Calculated properties

We ran HLE17 on neutral V_{Al} (next to 6 Ni) in Hf2Ni3CuAl2 (P3m1) (periodic cell with 32 atoms) and found that its density of electronic states g(E) within roughly 0.4 eV on either side of the Fermi level is 0.665 states/eV per atom.

When MnPtRhPd6 (Cm) is calculated with r2SCAN meta-GGA (remark: not the ground state), the density of electronic states g(E) within roughly 0.4 eV on either side of the Fermi level is 1.081 states/eV per atom, the degree of spin polarisation around E_F is -7.14 %, the highest spin magnetic moment among all atomic sites is 4.194 Bohr magnetons and the ΔE_mix vs. C2/m MnRh2Pd6 and C2/m MnPt2Pd6 is -0.180 meV per atom.

When Ta_{V} in VMo7 (P4/mmm) (1 of 4 replaced) is calculated with r2SCAN meta-GGA, the density of electronic states g(E) within roughly 0.4 eV on either side of the Fermi level is 0.516 states/eV per atom.

We ran HSE12s on Ca2RhPt3 (R-3m) and found that its density of electronic states g(E) within roughly 0.4 eV on either side of the Fermi level is 0.413 states/eV per atom.

When neutral V_{Al} (site 8 of 8) in TiMo2Al8 (Cm) (periodic cell with 33 atoms) is calculated with GGA-PBEsol, the density of electronic states g(E) within roughly 0.4 eV on either side of the Fermi level is 0.443 states/eV per atom.

When ordered ZrTa0.5Nb0.5N2 (P3m1) is calculated with vdW-DF, the density of electronic states g(E) within roughly 0.4 eV on either side of the Fermi level is 0.309 states/eV per atom.

When Cu_{Pt} in LaPt4Zn (F-43m) (1 of 16 replaced) is calculated with HSE06 hybrid DFT, the density of electronic states g(E) within roughly 0.4 eV on either side of the Fermi level is 0.282 states/eV per atom.

When the (110) surface of WCrB2 (I41md) (4.3 Å film) is calculated with GGA-PBEsol, the density of electronic states g(E) within roughly 0.4 eV on either side of the Fermi level is 0.580 states/eV per atom.

When neutral Ca_{Au} in CaAu2In (Fm-3m) (periodic cell with 32 atoms) is calculated with SCAN+rVV10, the density of electronic states g(E) within roughly 0.4 eV on either side of the Fermi level is 0.380 states/eV per atom.

When Ti5O2 (C2/c) is calculated with GGA-PBEsol, the density of electronic states g(E) within roughly 0.4 eV on either side of the Fermi level is 0.658 states/eV per atom, the G_H is 85.69 GPa, the VRH Young's modulus is 221.6 GPa, the Poisson's ratio (Voigt–Reuss–Hill average) is 0.293, the polycrystalline P-wave velocity is 7.581 km s⁻¹ and the transverse sound velocity v_t of the polycrystalline aggregate is 4.103 km s⁻¹.

We ran HISS on TaW3S5Se3 (P1) and found that its density of electronic states g(E) within roughly 0.4 eV on either side of the Fermi level is 0.174 states/eV per atom.

When Hf3ZrMn2GaSb2 (Amm2) is calculated with HISS (remark: not the ground state; doubtful: it relaxed to a cell whose proportions differ from the given one's by over 8%), the density of electronic states g(E) within roughly 0.4 eV on either side of the Fermi level is 0.321 states/eV per atom, the degree of spin polarisation around E_F is 12.80 % and the highest spin magnetic moment among all atomic sites is 4.514 Bohr magnetons.

We ran HISS on Au5Ga2Ge2 (C2/m) and found that its density of electronic states g(E) within roughly 0.4 eV on either side of the Fermi level is 0.291 states/eV per atom.

When Cu_{Rh} in HfRh2Zn (Fm-3m) (1 of 16 replaced) is calculated with r2SCAN meta-GGA, the density of electronic states g(E) within roughly 0.4 eV on either side of the Fermi level is 0.350 states/eV per atom.

We ran r2SCAN meta-GGA on neutral V_{Rh} in Ta3Rh (Pm-3n) (periodic cell with 32 atoms) and found that its density of electronic states g(E) within roughly 0.4 eV on either side of the Fermi level is 0.708 states/eV per atom.

When a neutral Ni vacancy in CaNi2Ga (P63/mmc) (32-atom cell) is calculated with WC, the density of electronic states g(E) within roughly 0.4 eV on either side of the Fermi level is 0.622 states/eV per atom.

When Sb_{Si} (next to 3 Co, 5 Hf and 1 Si) in Hf3CoSi3 (C2/m) (8.33% Sb substitution) is calculated with GGA-PBEsol (remark: doubtful: the average over energy may be far from the value at the Fermi level itself, and can even change the other way), the density of electronic states g(E) within roughly 0.4 eV on either side of the Fermi level is 0.530 states/eV per atom.

We ran rev-vdW-DF2 on Zn_{Ni} (site 1 of 6) in Co5Pt3Ni6 (P3m1) (16.7% Zn substitution) and found that its density of electronic states g(E) within roughly 0.4 eV on either side of the Fermi level is 1.126 states/eV per atom, its degree of spin polarisation around E_F is -54.91 %, its total magnetization of the cell is 11.49 Bohr magnetons and its highest spin magnetic moment among all atomic sites is 1.773 Bohr magnetons.

When Sc4GeBiTe2 (P2/m) is calculated with r2SCAN meta-GGA, the density of electronic states g(E) within roughly 0.4 eV on either side of the Fermi level is 0.374 states/eV per atom, the G_H is 42.53 GPa, the VRH Young's modulus is 105.5 GPa, the Poisson's ratio (Voigt–Reuss–Hill average) is 0.241, the polycrystalline P-wave velocity is 4.568 km s⁻¹ and the transverse sound velocity v_t of the polycrystalline aggregate is 2.669 km s⁻¹.

We ran GGA-PBEsol on Cr substituting for Mn in MnAl6 (Cmcm) (1 in 4) and found that its density of electronic states g(E) within roughly 0.4 eV on either side of the Fermi level is 0.405 states/eV per atom.

We ran HISS on NbSn2Se6 (C2/m) and found that its density of electronic states g(E) within roughly 0.4 eV on either side of the Fermi level is 0.161 states/eV per atom.

When Cu5Ge (C2/m) is calculated with GGA-PBEsol, the density of electronic states g(E) within roughly 0.4 eV on either side of the Fermi level is 0.307 states/eV per atom.

When Ca4Bi2Sb (I-42d) is calculated with HISS+SOC, the density of electronic states g(E) within roughly 0.4 eV on either side of the Fermi level is 0.436 states/eV per atom.

We ran HSE06 hybrid DFT on SrMg6Sn2 (P4/mmm) and found that its density of electronic states g(E) within roughly 0.4 eV on either side of the Fermi level is 0.310 states/eV per atom.